Computed values

Within PBEsol, AlSc2N3 (P-3m1, No. 164) (+1.6% uniaxial strain parallel to [0001]) is found to have a calculated minimum direct energy gap of 1.728 eV.